First-principles data

crystal; system; theory; remark; result
bare RuAl(110); "surface Al atom (bonded to 6 Ru and 3 Al, and to Cl of the adsorbate; level with the adsorbate-free surface's top heavy atom) beside reacted AlCl3 (split into AlCl2 (on Ru) and Cl (on Al and Ru)), coverage 1.00 per nm²"; r²SCAN ΔSCF on r²SCAN+rVV10 geometries; "its lab check passed, but had no case like this; other products may be lower"; "Al 2p3/2 relative binding energy (substrate line set to zero) 0.85 eV; initial-state component of the Al 2p3/2 binding energy shift with respect to the substrate line 0.92 eV; screening component of the substrate-referenced aluminum 2p3/2 binding-energy shift -0.07 eV"
amorphous Al2O3 with 7.2 OH groups/nm²; Al atom (bonded to H and 2 C, and to O of the surface) of intact adsorbed AlHMe2, coverage 0.90 per nm²; PBEsol ΔSCF on r²SCAN+rVV10 geometries; "not checked against measurements; one small patch, and a learned potential made the glass; the surface is metastable, as it has a lower form; a bond of the surface opens"; core-level Al 2p3/2 binding-energy shift (relative to Al bonded to H and 2 C in gaseous AlHMe2) -2.21 eV
clean NiAl(110) slab; "surface Al atom (bonded to 6 Ni and 4 Al, and to O of the adsorbate; 0.1 Å above the adsorbate-free surface's top heavy atom) beside intact adsorbed NO, coverage 1.08 per nm²"; PBEsol ΔSCF on r²SCAN+rVV10 geometries; its lab check passed, but had no case like this; Al 2p3/2 relative binding energy (substrate line set to zero) 0.60 eV
a-SiO2 (4.1 F/nm²); "Al atom (in C2H6Al; bonded to 2 C, and to O and F of the surface) of reacted AlMe3 (split into C2H6Al (on F and O) and CH3 (on Si)), coverage 0.69 per nm²"; PBEsol ΔSCF on r²SCAN+rVV10 geometries; "not checked against measurements; one small patch, and a learned potential made the glass; the surface is metastable, as it has a lower form; other products may be lower"; Al 2p3/2 binding energy shift relative to Al bonded to 3 C in gas-phase trimethylaluminum 0.42 eV
adsorbate-free Ru(0001); "Al atom (in C2H6Al; bonded to 2 C, and to 3 Ru of the surface) of the adsorbed product of the step AlMe3 → AlMe2* + Me*, coverage 0.99 per nm²"; PBEsol ΔSCF on r²SCAN+rVV10 geometries; "not checked against measurements; the product may have lower forms"; core-level Al 2p3/2 binding-energy shift (relative to Al bonded to 3 C in gaseous AlMe3, after adding the adsorbate-free surface's work function) -1.65 eV
bare AlN(10-10); "surface Al atom (bonded to 3 N, and to Br of the adsorbate; 0.1 Å above the adsorbate-free surface's top heavy atom) beside reacted HBr (split into Br (on Al) and H (on N)), coverage 1.08 per nm²"; PBEsol ΔSCF on r²SCAN+rVV10 geometries; "its lab check passed, but had no case like this; other products may be lower"; Al 2p3/2 relative binding energy (substrate line set to zero) 0.73 eV
Si3N4(0001) (β phase, NH2: 6.0 nm⁻², NH: 6.0 nm⁻²); Al atom (bonded to 3 C, and to N of the surface) of intact adsorbed AlEt3, coverage 0.67 per nm²; PBEsol ΔSCF on r²SCAN+rVV10 geometries; not checked against measurements; XPS chemical shift of Al 2p3/2 relative to aluminum bonded to 3 C in gaseous triethylaluminum (TEA) -3.17 eV
gaseous hydridodimethylaluminium (AlHMe2); Al atom (bonded to H and 2 C), isolated molecule; RPBE ΔSCF on r²SCAN+rVV10 geometries; its lab check passed, but lacked some of these elements; Al 2p3/2 core-level shift with respect to Al bound to 3 Cl atoms in gaseous AlCl3 -2.64 eV
amorphous InGaZnO4 with 6.9 OH groups/nm²; "Al atom (in C2H6Al; bonded to 2 C, and to 2 O of the surface) of reacted AlMe3 (split into C2H6Al (on O) and CH3 (on Ga)), coverage 0.86 per nm²"; r²SCAN ΔSCF on r²SCAN+rVV10 geometries; "not checked against measurements; one small patch, and a learned potential made the glass; the surface is metastable, as it has a lower form; other products may be lower"; "Al 2p3/2 binding energy shift relative to Al bonded to 3 C in gas-phase trimethylaluminum -1.51 eV; initial-state part of the Al 2p3/2 shift (relative to Al bonded to 3 C in gaseous AlMe3) -0.38 eV; final-state (screening) part of the Al 2p3/2 shift (relative to Al bonded to 3 C in gaseous AlMe3) -1.13 eV"